At the GGA-PBEsol level, Y3CuAg2Al3 (space group P-62m) shows a theoretical band gap of 0.00 eV.
At the HSE level, La4Al3 (space group R-3) shows a theoretical band gap of 0.00 eV.
At the BLYP level, A15 Ti3Ir (space group Pm-3n) (+2% uniaxial strain along [001]) shows a theoretical band gap of 0.00 eV. When unstrained Ti3Ir (A15, Pm-3n) is measured, the band gap is 0 eV (a metal, no gap).
According to HSE, MgHfN2 (space group I41/amd) has a theoretical band gap of 1.79 eV.
According to DD-RSH-CAM, C2H8FN4O4P (space group Cc) (uniaxial [001] strain of -1.5%) has a theoretical band gap of 9.61 eV.
According to HSE, ordered Cd0.75Zn0.25S0.5Te0.5 (space group P3m1) has a theoretical band gap of 1.05 eV.
At the HSEsol level, AcCd2BiO6 (space group R3) shows a theoretical band gap of 2.17 eV.
According to GGA-PBEsol, SrMnNiSi2 (space group C2) (in the SrMnNiGe2 lattice) has a theoretical band gap of 0.00 eV.
According to revM06, HfS2I2 (space group P-1) (in the HfSe2I2 lattice) has a theoretical band gap of 3.97 eV.
At the HSE12s level, YCuO3 (space group R-3c) (+0.8% isotropic strain within the (0001) plane) shows a theoretical band gap of 0.00 eV.
At the HSE06@PBE level, SiGeO4 (space group Cmmm) shows a theoretical band gap of 5.18 eV.
According to PBEsol+DMFT, Fe4CoMn3B4 (space group Amm2) has a theoretical band gap of 0.00 eV.
At the HSEsol level, NaMoW2Se3 (space group P21/m) shows a theoretical band gap of 0.00 eV.
According to r2SCAN+rVV10, Ti5Cr (space group Cmmm) (strained +4.5% in shear between [001] and [010]) has a theoretical band gap of 0.00 eV.
According to GGA-PBEsol, Mn3Fe3Co2Ni2 (space group P4mm) (remark: doubtful) has a theoretical band gap of 0.00 eV.
According to HSE, dimagnesium iron hexahydride (Mg2FeH6) (space group Fm-3m) has a theoretical band gap of 4.24 eV.
At the HSE12 level, TiNi5Cu2 (space group I4/mmm) shows a theoretical band gap of 0.00 eV.
According to rMS-RPBEl, copper(II) metavanadate (CuV2O6) (space group P-1) (-2.4% isotropic strain within the (001) plane) has a theoretical band gap of 1.28 eV.
At the M06-SX level, ZrFe2Ge (space group Fm-3m) shows a theoretical band gap of 2.35 eV.
According to GGA-PBEsol, Mn6ZnSnN2 (space group P4/mmm) (+3% uniaxial strain along [100], other dimensions held) has a theoretical band gap of 0.00 eV.
At the PBEsol+SOC level, FeIrNiAl (space group Pmmm) shows a theoretical band gap of 0.00 eV.
At the r2SCANh level, LiH4PCO3 (space group P21/c) (uniaxial [010] strain of +2.4%) shows a theoretical band gap of 7.33 eV.
According to TM, InGeTe3 (space group R-3) (-4.5% (0001) biaxial strain, out-of-plane dimension fixed) has a theoretical band gap of 0.20 eV.
According to HSE03, Cr2NiCu (space group P4/mmm) has a theoretical band gap of 0.00 eV.